Calculated properties

Within PBEsol, B2NP in R3m (+1.5% biaxial strain in the (0001) plane) (remark: without LO-TO splitting) is found to have a highest phonon wavenumber at q = 0 (without LO–TO splitting) of 1077 cm^-1.
Within PET-OMat-S (machine-learned potential), Li2CrOCl5 in Cm is found to have a lowest Γ-point phonon frequency excluding acoustic modes (imaginary reported as negative) of 40.92 cm^-1.
the tin silicide SnSi7 in P3m1 was studied in HSE06 (remark: doubtful), where its calculated minimum direct energy gap equals 0.574 eV.
Al7P2Sb5 in R3m was studied in LDA, where its calculated minimum direct energy gap equals 0.230 eV.
Within SOGGA, Ba2CN2BrI in Cm (at 6 GPa) is found to have a static ε_r of 7.8.
the scandium hafnium carbide ScHfC2 in P63/mmc was studied in PBEsol, where its second-order elastic constant C33 equals 266.0 GPa, its second-order elastic constant C44 equals 156.9 GPa, its Poisson's ratio (Hill) equals 0.265, its longitudinal wave speed c_L in a polycrystal equals 6.440 km s⁻¹, its speed of sound (shear waves, polycrystal) equals 3.643 km s⁻¹ and its Θ_D (elastic) equals 522.4 K.
the Ti-Pt-Ag compound Ti4PtAg in P4/mmm was studied in r2SCAN, where its formation enthalpy equals -0.39 eV per atom.
Within rVV10, the rubidium silver zinc sulfide RbAgZnS2 in C2/c (remark: doubtful: it includes the strain energy of another functional's geometry) is found to have a formation enthalpy of -0.79 eV per atom.
CaYSbS in R3m was studied in PBEsol, where its bulk modulus K equals 56 GPa.
the barium scandium oxide Ba2Sc2O5 in C2/m was studied in HSE06, where its calculated energy gap equals 5.20 eV.
Within HISS, the gallium nitride GaN is found to have a calculated minimum direct energy gap of 4.048 eV. Measurements on GaN (P63mc) find a band gap of 3.5 eV (bulk).
Within rVV10+SOC, BaGe2Te3 in P-3m1 is found to have a formation enthalpy of -0.58 eV per atom.
the Sc-Nb-Zn compound Sc2NbZn in P4/mmm (on the lattice of Sc2ZrZn) was studied in PBEsol, where its lowest Γ-point phonon frequency excluding acoustic modes (imaginary reported as negative) equals 113.2 cm^-1.
Within PET-OMat-S (machine-learned potential), Sn2GePb5 in Pm (+3% biaxial strain in the (001) plane) is found to have a lowest Γ-point phonon frequency excluding acoustic modes (imaginary reported as negative) of 10.77 cm^-1.
Within TPSS, Li2PbSnS2Se2 in C2 is found to have a cell volume per atom of 24.0 Å^3/atom.
Cs2K2Mg4SbAs3 in I4mm (+1.5% biaxial strain in the (001) plane, other dimensions held) was studied in r2SCAN (remark: without LO-TO splitting), where its highest phonon wavenumber at q = 0 (without LO–TO splitting) equals 304 cm^-1.
Within evGW0@r2SCAN, Na3In2GaO6 in P-31m (-1% uniaxial strain along [0001]) is found to have a calculated energy gap of 4.31 eV.
Ge3Pb5 in R3m was studied in PBEsol, where its lowest Γ-point phonon frequency excluding acoustic modes (imaginary reported as negative) equals 13.54 cm^-1.
the indium gallium telluride InGaTe in P3m1 (-2% uniaxial strain along [0001]) was studied in r2SCAN+SOC, where its calculated energy gap equals 0.00 eV.
the platinum aluminum fluoride PtAlF6 in C2/m was studied in rVV10 (remark: doubtful: the average over energy may be far from the value at the Fermi level itself, and can even change the other way), where its D(E) averaged from about 0.2 eV below to about 0.2 eV above E_F equals 0.682 states/eV per atom.
Within r2SCAN+D3(BJ), BaPtSO6 in P312 is found to have a static ε_r of 10.2.
the Mg-Rh-Al compound MgRh2Al in P4/mmm was studied in PBEsol, where its Θ_D (elastic) equals 490.4 K.
Within optB86b-vdW, RhPtGe in F-43m is found to have a cell volume per atom of 16.0 Å^3/atom.
the lanthanum indium silicide LaInSi in P63/mmc was studied in HSE06, where its calculated energy gap equals 0.00 eV.